First-principles data

With r2SCAN, we obtain for substitutional lead on the ruthenium site (Pb_Ru) in B2 TiRu (space group Pm-3m) (25% Pb) an a of 3.161 Å, a mean dopant–neighbour distance over the 8 closest atoms of 2.738 Å and a relative change in volume per atom of 9.602 %.